Simulation summary

Compound  Case  Functional  Remark  Cl 2p3/2 core-level binding energy relative to EF (calibrated against one experimental peak) [eV]
clean Ir(111) surface  Cl atom (bonded to Ti) of intact adsorbed TiCl4, adsorbed at a surface density of 0.98 × 10¹⁴ per cm²  PBEsol ΔSCF on r²SCAN+rVV10 geometries  its lab check passed, but had no case like this  197.81